compound & space group & system & theory & remark & result \\
\hline
Nb2CrFe & Fm-3m & - & HSE06 & - & electronic density of states near the Fermi level (within about 0.2 eV) 0.266 states/eV per atom; Voigt–Reuss–Hill shear modulus 112.3 GPa; aggregate Young's modulus Y (VRH) 289.8 GPa; elastic tensor component C11 458.6 GPa; elastic tensor component C12 115.2 GPa; elastic tensor component C44 84.03 GPa \\
TiMoCu2Ge4 & P4mm & - & r²SCAN & - & electronic density of states near the Fermi level (within about 0.2 eV) 0.288 states/eV per atom \\
AgCuZn2 & P4/mmm & - & AM05 & - & electronic density of states near the Fermi level (within about 0.2 eV) 0.245 states/eV per atom; average Fermi velocity 12.01 10⁵ m/s \\
rhombohedral Ga4P3As & R-3m, no. 166 & on the lattice of In4P3As & HSE12s & - & electronic density of states near the Fermi level (within about 0.2 eV) 0.428 states/eV per atom \\
LaYPd2 & P4/mmm & on the lattice of LaYAg2 & optPBE-vdW & - & electronic density of states near the Fermi level (within about 0.2 eV) 0.862 states/eV per atom; average Fermi velocity 4.350 10⁵ m/s \\
tetragonal Ti2Ag & I4/mmm, no. 139 & - & r²SCAN & - & electronic density of states near the Fermi level (within about 0.2 eV) 0.611 states/eV per atom; average Fermi velocity 3.723 10⁵ m/s \\
tetragonal Ta2CrFe & P4/mmm, no. 123 & - & PBEsol & - & electronic density of states near the Fermi level (within about 0.2 eV) 0.691 states/eV per atom; average Fermi velocity 2.576 10⁵ m/s; degree of spin polarisation around E_F 18.30 %; Voigt–Reuss–Hill shear modulus 86.76 GPa; aggregate Young's modulus Y (VRH) 232.7 GPa; elastic tensor component C11 410.6 GPa \\
rhombohedral Sc2PC & R-3m, no. 166 & - & optB88-vdW & - & electronic density of states near the Fermi level (within about 0.2 eV) 0.316 states/eV per atom; average Fermi velocity 6.104 10⁵ m/s \\
hexagonal Nb2Ge & P-62m, no. 189 & - & r2SCAN-L & - & electronic density of states near the Fermi level (within about 0.2 eV) 0.979 states/eV per atom \\
orthorhombic Si4GeSn3 & Pmm2, no. 25 & - & r2SCAN+SOC & - & electronic density of states near the Fermi level (within about 0.2 eV) 0.018 states/eV per atom \\
tetragonal InSn & I41/amd, no. 141 & - & r2SCAN+D3(BJ)-ATM & - & electronic density of states near the Fermi level (within about 0.2 eV) 0.463 states/eV per atom; average Fermi velocity 12.56 10⁵ m/s \\
tetragonal Cs2ZnF5 & P4/mmm, no. 123 & -1% biaxial strain in the (001) plane & r2SCAN+SOC & doubtful: the average over energy may be far from the value at the Fermi level itself, and can even change the other way & electronic density of states near the Fermi level (within about 0.2 eV) 0.860 states/eV per atom \\
tetragonal Au2AgPd2Sn & P-4m2, no. 115 & on the lattice of Au2AgIn2Sn & r²SCAN & - & electronic density of states near the Fermi level (within about 0.2 eV) 0.467 states/eV per atom; direction-averaged ω_p 4.160 eV; ħω_p,ab 4.235 eV; intraband plasma frequency ω_p (E ∥ c) 4.006 eV; ⟨ρλ⟩ (orientational average) 17.15 10⁻¹⁶ Ω m²; product of resistivity and electron mean free path in the ab plane 17.11 10⁻¹⁶ Ω m² \\
cubic YMgLa2 & Fm-3m, no. 225 & - & r2SCAN+SOC & - & electronic density of states near the Fermi level (within about 0.2 eV) 1.164 states/eV per atom; average Fermi velocity 3.214 10⁵ m/s \\
beta-Nb2C & P-31m, no. 162 & - & MS1 & - & electronic density of states near the Fermi level (within about 0.2 eV) 0.430 states/eV per atom; E − E(P-3m1) -3.22 meV per atom \\
cubic CaZn2 & Fd-3m, no. 227 & - & HSE12s & - & electronic density of states near the Fermi level (within about 0.2 eV) 0.457 states/eV per atom \\
Hf2Cr3Mn & R-3m & - & vdW-DF3-opt1 & - & electronic density of states near the Fermi level (within about 0.2 eV) 0.699 states/eV per atom \\
cubic MgIr2In & Fm-3m, no. 225 & - & r2SCAN+rVV10 & - & electronic density of states near the Fermi level (within about 0.2 eV) 0.261 states/eV per atom; average Fermi velocity 9.889 10⁵ m/s; direction-averaged ω_p 6.579 eV; ⟨ρλ⟩ (orientational average) 11.45 10⁻¹⁶ Ω m² \\
tetragonal IrNiCu & I4mm, no. 107 & at 2.5 GPa & MS0 & - & electronic density of states near the Fermi level (within about 0.2 eV) 1.137 states/eV per atom; average Fermi velocity 3.074 10⁵ m/s \\
CuIr3 & Cmmm & - & HSEsol+SOC & - & electronic density of states near the Fermi level (within about 0.2 eV) 0.832 states/eV per atom; average Fermi velocity 4.020 10⁵ m/s \\
tetragonal La2Ni3P4 & P-4m2, no. 115 & - & OFR2 & - & electronic density of states near the Fermi level (within about 0.2 eV) 0.408 states/eV per atom \\
rhombohedral RuGe & R-3m, no. 166 & - & AM05 & - & electronic density of states near the Fermi level (within about 0.2 eV) 1.161 states/eV per atom; average Fermi velocity 2.831 10⁵ m/s \\
trigonal Ag3InAl6 & P-3m1, no. 164 & - & r²SCAN & doubtful & electronic density of states near the Fermi level (within about 0.2 eV) 0.309 states/eV per atom \\
trigonal MoNb3C2N2 & P3m1, no. 156 & - & HSE12+SOC & - & electronic density of states near the Fermi level (within about 0.2 eV) 0.170 states/eV per atom \\